First-principles data

Hf4FeC3 (0001) (P63/mmc, no. 194) was studied in r2SCAN, where its surface energy per unit area equals 1.56 J m⁻².
The (210) surface of bismuth ferrite (BiFeO3) (P213, no. 198) was studied in r²SCAN+U, where its surface energy per unit area equals 0.72 J m⁻².
Ta2CoB2 (121) (Immm, no. 71) was studied in r2SCAN, where its surface energy per unit area equals 3.50 J m⁻².
Within r2SCAN, the (001) surface of Os3CuAl6 (P4/mmm) is found to have a surface energy per unit area of 1.88 J m⁻².
The (31-1) surface of Lu2TaMnC3 (Cm) was studied in r2SCAN, where its surface energy per unit area equals 1.51 J m⁻².
Within PBEsol, the (100) surface of LaScCo2C2 (P21) (no spin) is found to have a surface energy per unit area of 0.97 J m⁻².
MoB2O6 (20-1) (C2, no. 5) was studied in r2SCAN, where its surface energy per unit area equals 0.09 J m⁻².
Within r2SCAN, CaFe15As32 (20-1) (C2/m, no. 12) is found to have a surface energy per unit area of 0.96 J m⁻².
Within r²SCAN+rVV10, Pd3Sn2S2 (10-14) (R-3m, no. 166) is found to have a surface energy per unit area of 0.82 J m⁻².
Within r2SCAN, Rh7IrAl8 (01-12) (R3m, no. 160) is found to have a surface energy per unit area of 1.76 J m⁻².
The (001) surface of Ge4Se3S (P-1) was studied in r²SCAN+rVV10, where its surface energy per unit area equals 0.25 J m⁻².
Within r2SCAN, VCrCo2Si2 (112) (Pmn21, no. 31) is found to have a surface energy per unit area of 2.39 J m⁻².
Within PBEsol, the (201) surface of TaCoAs2 (Pnma) (no spin) is found to have a surface energy per unit area of 1.05 J m⁻².
Within r²SCAN+rVV10, Cu2BeGeSe4 (213) (I-4, no. 82) (remark: may be polar) is found to have a surface energy per unit area of 0.68 J m⁻².
La2PtSe (010) (Cmcm, no. 63) was studied in r2SCAN, where its surface energy per unit area equals 0.48 J m⁻².
Within r2SCAN, the (210) surface of iron mononitride (FeN) (P42/mmc, no. 131) is found to have a surface energy per unit area of 1.48 J m⁻².
Re3Si (12-32) (R-3c, no. 167) was studied in PBEsol, where its surface energy per unit area equals 2.49 J m⁻².
Within r2SCAN, the (130) surface of PdTi2O6 (Cmmm) is found to have a surface energy per unit area of 1.25 J m⁻².
Within r2SCAN, VCrMn4Co6B6 (100) (Pmm2, no. 25) is found to have a surface energy per unit area of 2.88 J m⁻².
LuScVFe3 (20-25) (R3m, no. 160) was studied in r2SCAN, where its surface energy per unit area equals 2.02 J m⁻².
cristobalite-type phosphorus oxynitride (100) (I212121, no. 24) was studied in r²SCAN+rVV10, where its surface energy per unit area equals 1.42 J m⁻².
The (010) surface of BiVTcO6 (P1) was studied in r2SCAN (remark: may be polar), where its surface energy per unit area equals 0.74 J m⁻².
Within r2SCAN, Li2Pt5Al (100) (Immm, no. 71) is found to have a surface energy per unit area of 1.66 J m⁻².
Within r2SCAN, Cr5Te6 (11-22) (P-31m, no. 162) is found to have a surface energy per unit area of 0.42 J m⁻².